Cs2Ge2Se5 (P-43m)
functional: r2SCAN+rVV10
hole effective mass in the lightest direction: 11.57 mₑ
highest hole effective mass in any crystal direction: 11.57 mₑ
magnitude of the exchange splitting of the valence band edge: 0.00 eV
vertical energy spacing from the valence band edge to the next band below: 0.00 eV

Mg10Ni5Sc4O21 (No. 12)
functional: a calculation of effective masses (r2SCAN on HSE06's structure, without spin-orbit coupling)
hole effective mass in the lightest direction: 21.86 mₑ
hole density-of-states effective mass: 16.56 mₑ
vertical energy spacing from the valence band edge to the next band below: 0.03 eV
smallest energy separation to the next band among states near the valence band maximum: 0.00 eV
magnitude of the exchange splitting of the valence band edge: 0.00 eV

AsS3 (No. 150)
functional: r2SCAN+rVV10
hole effective mass in the lightest direction: 0.58 mₑ
highest hole effective mass in any crystal direction: 2.00 mₑ
magnitude of the exchange splitting of the valence band edge: 0.00 eV
vertical energy spacing from the valence band edge to the next band below: 1.10 eV

CaMgS2 (R-3m)
functional: r2SCAN+rVV10
hole effective mass in the lightest direction: 0.41 mₑ
highest hole effective mass in any crystal direction: 1.32 mₑ
magnitude of the exchange splitting of the valence band edge: 0.00 eV
vertical energy spacing from the valence band edge to the next band below: 0.12 eV

LiGaSe2 (No. 122)
functional: r2SCAN+rVV10
hole effective mass in the lightest direction: 0.56 mₑ
highest hole effective mass in any crystal direction: 0.89 mₑ
magnitude of the exchange splitting of the valence band edge: 0.00 eV
vertical energy spacing from the valence band edge to the next band below: 0.20 eV

Ga2S3 (No. 165)
functional: r2SCAN+rVV10
hole effective mass in the lightest direction: 1.09 mₑ
highest hole effective mass in any crystal direction: 11.17 mₑ
magnitude of the exchange splitting of the valence band edge: 0.00 eV
vertical energy spacing from the valence band edge to the next band below: 0.07 eV

w-BN (P63mc)
functional: r2SCAN
hole effective mass in the lightest direction: 0.81 mₑ
highest hole effective mass in any crystal direction: 1.26 mₑ
magnitude of the exchange splitting of the valence band edge: 0.00 eV
vertical energy spacing from the valence band edge to the next band below: 0.00 eV